DFT results

* amorphous Al<sub>2</sub>O<sub>3</sub> capacitor with Mo(110) electrodes and 6.2 excess O atoms per nm², Si on Al's site (2.9 Å into the amorphous Al2O3 from the electrode's outer plane; nearest its centre are Si at 0.0 Å, O at 1.6 Å and O at 1.6 Å) in a stack: PBEsol on r2SCAN geometries (remark: atoms' shifts narrowly missed their lab check; one small model of the interface; the stack has a lower, rebuilt form; includes a wider rearrangement of the stack) initial-state contribution to the defect-induced Mo 3d binding-energy shift of an atom 3.4 Å from the defect's center 0.08 eV, initial-state contribution to the defect-induced O 1s binding-energy shift of an atom 3.6 Å from the defect's center 0.32 eV, initial-state contribution to the defect-induced O 1s binding-energy shift of an atom 3.7 Å from the defect's center 0.27 eV